First-principles data

gallia in #12, cleavage on the (100) plane, isostructural with β-Ga2O3, a > c > b, 104° between a and c, split at a 1.83 Å gap between atomic planes, exposing oxygen on each side by HSE06 on r²SCAN geometries (remark: not checked against measurements) → Griffith work of fracture after relaxation in a 1×1 in-plane cell (both fracture surfaces together) 1.077 J m-2
otherwise adsorbate-free GaN(10-10) surface, reaction CH3* → CH2* + H* (decomposition of an adsorbed fragment; the group's H moves to a surface N atom that is three or more bonds from its site, and its C atom bonds to a surface Ga atom that is two bonds from its site) at two bonded surface atoms (Ga-CH3 and N-H), 1.32 nm² simulation cell by RPBE//r²SCAN+rVV10 (remark: r2SCAN+rVV10 missed its lab check on barriers) → barrier height 2.35 eV, Ea,rev 2.17 eV
breaking of the Ge-Si bond in a cluster model of SiGe, GeH(SiH3)2-SiH3, on reaction with HF2⁻ in the aqueous phase, 3 more waters included explicitly, 1 mol dm⁻³ etchant, proceeds directly with no adduct by ωB97M-V/SMD//B3LYP-D4 (remark: this method missed its lab check; ωB97M-V's barriers for Ge and SiGe are far above those from measured etch rates) → Gibbs free energy barrier at 25 °C (largest rise from the reactants or any preceding minimum) 167.3 kJ/mol, log₁₀(k_TST/s⁻¹) per bond (25 °C, [etchant] = 1 M) -16.5, dilute-limit log k at 25 °C (k = second-order Eyring rate constant per bond in M⁻¹ s⁻¹) -16.5
rhombohedral yttrium oxyfluoride in #166, tantalum atom occupying an yttrium lattice site by r²SCAN with HSE06 band edges → ZPL position for hole capture by a center of charge +1 4.55 eV, Franck–Condon relaxation energy on hole trapping by the +1 charge state 1.37 eV, average phonon energy for hole capture in charge state +1 69 meV, lower bound on the Huang–Rhys factor S for hole capture in charge state +1 20.0, classical NMP hole-capture barrier (initial charge state +1) 1.85 eV, emission linewidth at 300 K for hole capture by the +1 charge state 0.77 eV
non-polar orthorhombic (Pbcn) HfO2 with Sc on 6.25% of the cation sites, compensating vacancies on 1.56% of the O sites and uncompensated vacancies on 1.56% of the O sites, stress-free, Hf30Sc2O62 SQS supercell, one configuration by r2SCAN meta-GGA (remark: not checked against measurements) → shortest lattice parameter of the pseudocubic cell 4.908 Å, second-longest pseudocubic lattice parameter 5.219 Å, longest pseudocubic lattice constant 5.722 Å
zinc blende indium(III) phosphide, titanium atom occupying an indium lattice site, q = +1, n_def = 1 × 10²⁰ cm⁻³, no scattering by free carriers by HSE06 (partly with r²SCAN force constants) + T-matrix and Boltzmann transport (remark: the same calculation in r2SCAN missed its lab check on dopants that give free carriers; the defect's scattering is probably a little low) → κph at T = 200 K 40.6 W/(m K), κph at T = 400 K 23.9 W/(m K), κph at T = 600 K 17.0 W/(m K)
isolated neutral Sn–Bi atom pair, lowest state found, positive when the dipole vector (− to +) points toward Bi by scalar-relativistic r²SCAN → μ at 1.5 Å separation 0.12 D, μ at 1.6 Å separation 0.02 D, μ at 1.8 Å separation -0.16 D, μ at 2 Å separation -0.34 D, μ at 2.2 Å separation -0.52 D, μ at 2.4 Å separation -0.71 D
HfZrO4 in Pc, Mg on Hf's site next to interstitial H, an ordered alloy, in its lowest form at each charge by r2SCAN meta-GGA (remark: the pair may not be bound; not checked against measurements) → transition level ε(-/3-) measured from the VBM 3.61 eV, dε(-1/-3)/dP, referenced to the VBM 14 meV/GPa, pressure coefficient of the depth of the (-1/-3) charge transition level below the conduction band edge -1 meV/GPa
4H-silicon carbide, platinum atom occupying a carbon lattice site, 4H, C(k) site, q = +2, defect concentration 1×10²⁰ cm⁻³, free-carrier scattering neglected by PBEsol (partly with r²SCAN force constants) + T-matrix and Boltzmann transport (remark: the same calculation in r2SCAN missed its lab check on dopants that give free carriers; the defect's scattering is probably a little low; from a small supercell, whose images affect the defect strongly) → mean phonon scattering rate at 2 THz due solely to defect-induced IFC changes 0.31 ns⁻¹, mean phonon scattering rate at 3 THz due solely to defect-induced IFC changes 17 ns⁻¹, mean phonon scattering rate at 4 THz due solely to defect-induced IFC changes 17 ns⁻¹, mean phonon scattering rate at 6 THz due solely to defect-induced IFC changes 67 ns⁻¹, mean phonon scattering rate at 8 THz due solely to defect-induced IFC changes 130 ns⁻¹, mean phonon scattering rate at 12 THz due solely to defect-induced IFC changes 120 ns⁻¹
TiN(111), with a full layer of O in the places of the next N, and H on one O in three, reaction Ru(chd)(CO)3 → Ru(chd)(CO)2* + CO (Ru(chd)(CO)3 = tricarbonyl(1,3-cyclohexadiene)ruthenium), 0.93 nm² cell by r²SCAN+rVV10 (remark: this method missed its lab check on barriers) → energy barrier with respect to the adsorbed state 1.72 eV, ETS relative to the separated reactants 0.82 eV
amorphous Si3N4 surface with 4.3 NH2 nm⁻² and 4.3 NH nm⁻², reaction APTES → SiC9H23NO3* (in which the surface's N-Si bond parts; APTES = (3-aminopropyl)triethoxysilane), 1.16 nm² periodic slab model by ωB97M-V//r²SCAN+rVV10 (remark: r2SCAN+rVV10 missed its lab check on barriers; crowded by its periodic images; its edge-sharing tetrahedra may be unusually reactive; one patch of a glass that a learned potential made; the slab has a lower form) → energy barrier with respect to the adsorbed state 1.52 eV
RhSi in P213, Rh-Si divacancy by GGA-PBEsol (remark: the same calculation in r2SCAN missed its lab check on diffusion in compounds) → effective defect formation energy in the stoichiometric compound at 300 °C 2.45 eV
Br/Cu(100) with 11.8 Br atoms nm⁻² adsorbed on the originally clean surface, in-plane supercell area: 1.01 nm2 by RPBE//r²SCAN+rVV10 (remark: a rebuilt layer, which a real surface needn't reach; r2SCAN+rVV10 missed its lab check on level shifts) → surface work function 5.77 eV, Φ(modified) − Φ(unmodified) 1.42 eV
gaseous Te(vinyl)Cl, name: chloro(vinyl)tellurium by ωB97M-V without VV10//ωB97X-D3(BJ) → dipole moment 1.98 D
the gas-phase dissociative ionization e⁻ + MoO2Br2 → MoOBr2 + O⁺ + 2 e⁻ by r²SCAN-D4//ωB97X-D3(BJ) (remark: not checked against measurements) → thermochemical threshold Eth(0 K) 20.07 eV
C:ZrO2 in the antipolar Pbca phase, 6.25 cation% C, stress-free, Zr30C2O64 SQS supercell, one configuration by GGA-PBEsol (remark: not checked against measurements) → shortest lattice parameter of the pseudocubic cell 5.040 Å, second-longest pseudocubic lattice parameter 5.080 Å, longest pseudocubic lattice constant 5.236 Å
F/Si(100)-(2×1) with F-Si-Si-F dimers, etch step (*Si)2(*SiF)Si• + Br2(g) → (*Si)2(*SiF)SiBr + Br(g) (the dangling bond taking Br from Br2), lateral cell size: 1.18 nm² by r²SCAN+rVV10 (remark: this method missed its lab check on barriers; no saddle was found; semilocal DFT tends to lower or remove radicals' barriers) → forward barrier from the starting geometry of the path 0.00 eV
single Zn atom on unsupported 1H-phase MoS2 monolayer with a pore left by removing one Mo and its full shell of six S by r²SCAN+rVV10 (remark: this method missed its lab check; the empty opening is metastable) → E_ads at the most favorable site, referenced to the isolated atom, positive for binding 3.96 eV, formation energy at the most stable site, referenced to bulk Zn -2.27 eV, energy at the most stable site relative to an adatom on the pristine sheet -3.76 eV
gaseous Zn(OH)(acac), name: (acetylacetonato)(hydroxo)zinc by ωB97M-V//ωB97X-D3(BJ) → ΔE_relax (cation, neutral geometry → cation geometry) -0.39 eV
tantalum monocarbide in #225, ruthenium diffusion via vacancies, substitutional on the Ta site, paired with V_Ta by RPBE on r²SCAN geometries (remark: not checked against measurements) → vacancy–solute binding energy, positive for attraction 0.24 eV
bare m-HfO2(-111), band of the rock of CH3 bonded to N (the 2nd highest in wavenumber of 3 such; 3 modes per cell) at the reacting site after the step SiMe3(NMe2) → SiMe3* + NMe2*, slab model with a cell area of 1.3 nm² by GGA-PBEsol (remark: such values missed their lab check in r2SCAN+rVV10; the product may have lower forms) → ω_harm (intensity-weighted mean) 1097 cm^-1
Al2O3-covered Al0.25Ga0.75N(0001), O atom (bonded to 3 Al at 1.78 to 2.00 Å; 6.4 Å from the defect's centre; 5.0 Å into the amorphous Al2O3 from the interface at the Ga face (0001) of Al0.25Ga0.75N) at an O vacancy (charge +1; spin moment 1 μB; 3.2 Å into the amorphous Al2O3 from the interface at the N face (000-1) of Al0.25Ga0.75N) in a stack by HSE06 ΔSCF (remark: atoms' shifts narrowly missed their lab check; one small model of the interface; the glass has partly ordered; the mean of any spin-split line) → O 1s CLS vs. mean BE inside defect-free a-Al2O3 -0.09 eV
gaseous SiBr2, name: dibromosilylene by binary-encounter-Bethe (BEB) theory on Hartree-Fock orbitals with an ωB97M-V threshold (remark: not checked against measurements) → kiz (Maxwellian, Te = 2 eV) 3.9e-16 m³/s, kiz (Maxwellian, Te = 3 eV) 3.2e-15 m³/s, kiz (Maxwellian, Te = 5 eV) 1.9e-14 m³/s, kiz (Maxwellian, Te = 10 eV) 9.2e-14 m³/s
wurtzite zinc(II) oxide, zinc-site vacancy, total spin moment of 1 μB in the -1 charge state and 0 μB in the -2 charge state by DD-r²SCAN + one-dimensional multiphonon theory with HSE06 coupling (remark: the carrier changes its orbital on the way; from an extrapolated curve; near or past the s-wave limit, so it only shows fast capture; depends on where the coupling is taken; such values missed their lab check badly, and real capture can be far faster) → σp(T = 300 K) for direct multiphonon capture of a hole at a defect of charge -2 3.5e-15 cm²
C DB backed by three Si atoms near the 4H-SiC(11-20)/SiO2 interface, 0.8 Å into the 4H-SiC from interface 1, total charge 0, reaction: C• + H2 → C-H + H by HISS (remark: one path at one site in one model; the same calculation in HSE06 missed its lab check) → barrier for the forward reaction 0.44 eV, Ea,rev 0.57 eV, reaction energy -0.13 eV
amorphous InGaZnO4 generated with a cooling rate of 270 K/ps, O atom (neighbours Ga at 1.90 Å (which has 5 O), Ga at 2.04 Å (5 O), In at 2.12 Å (6 O), In at 2.30 Å (6 O)), quenched structure 7, no defects by r2SCAN meta-GGA (remark: not checked against measurements; a learned potential made the glass) → initial-state O 1s binding energy relative to the average for oxygen in the defect-free film 0.01 eV
amorphous SiO2 surface bearing 4.1 OH groups per nm², reaction O-H* + MoOCl4 → O-MoOCl3* + HCl at a full inhibitor layer of bis(dimethylamino)dimethylsilane (bound by SiMe2(NMe2)2 + H* → SiC4H12N* + C2H7N; 2.1 per nm²), 1.45 nm² supercell, gas pressure 10 Pa by transition-state theory on HSE06-D3(BJ)//r²SCAN+rVV10 (remark: not checked against measurements; its electronic state is in doubt; one patch of a glass that a learned potential made; the slab has a lower form; with estimated vibrations) → log10 of the backward rate constant (s⁻¹) at 400 °C 10.5, log10 of the reactive sticking probability at 400 °C -9.1
YPdSi in #59, relaxed using the r2SCAN functional, a the shortest axis and b the longest by LAK + Boltzmann transport with a constant mean free path (remark: not checked against measurements) → transverse orbital magnetoresistance Δρ/ρ at Bλ = 100 T nm (averaged over three axes) 2.1 %, transverse orbital magnetoresistance Δρ/ρ at Bλ = 1000 T nm (averaged over three axes) 44 %, orbital Δρ/ρ (B ∥ I, three-axis average, Bℓ = 100 T nm) 0.74 %, orbital Δρ/ρ (B ∥ I, three-axis average, Bℓ = 1000 T nm) 10 %
a-Al2O3 surface, OH coverage 7.2 nm⁻², etch step HCl(g) → Cl (held as an anion, near the surface but with no covalent bond to it) + H (on 1 OH) (HCl splitting its H-Cl bond, starting over Al and O), in-plane supercell area: 1.11 nm2 by RPBE//r²SCAN+rVV10 (remark: not checked against measurements; one patch of a glass that a learned potential made; the surface is metastable, as it has a lower form) → reactant adsorption energy before reaction (negative means binding) -0.09 eV, ΔE_rxn (separated reactants → product) -0.51 eV
La2Rh3Si5 in Ibam, r2SCAN structure, axes c < a < b by LAK + Boltzmann transport with a constant relaxation time (remark: the same calculation in r2SCAN missed its lab check on Hall coefficients for a constant mean free path) → weak-field ordinary Hall coefficient at 295 K with the magnetic field along the a axis -0.817 ×10⁻¹⁰ m³/C, ordinary Hall effect (OHE) coefficient in a weak b-axis magnetic field at 295 K (negative for electrons) -3.44 ×10⁻¹⁰ m³/C, ordinary weak-field Hall coefficient at 295 K with the field along the c axis (negative for electron-like carriers) -0.436 ×10⁻¹⁰ m³/C, direction-averaged ordinary low-field Hall coefficient RH at 295 K (negative for electrons) -1.56 ×10⁻¹⁰ m³/C
Ru(0001), with a quarter layer of O in hcp hollows (2×2), Mo atom (bonded to O and 4 Cl, and to O of the surface) of intact adsorbed MoOCl4, coverage 0.99 per nm² by RPBE ΔSCF on r²SCAN+rVV10 geometries (remark: its lab check passed, but had no case like this; its calibration, in a metal, may not carry over; at best metastable, as a reacted form is lower; less sure for a transition metal in a compound) → BE(Mo 3d5/2) relative to the Fermi edge with single-line experimental calibration 229.51 eV
HF on the mixed cobalt/silicon-terminated CoSi (100) surface by optB88-vdW//rev-vdW-DF2 (remark: the same calculation in rev-vdW-DF2 missed its lab check on binding energies) → Gibbs free energy change on adsorption (harmonic) at 200 °C and 10 Pa 0.68 eV, Gibbs free energy change on adsorption (harmonic) at 300 °C and 10 Pa 0.88 eV, Gibbs free energy change on adsorption (harmonic) at 400 °C and 10 Pa 1.06 eV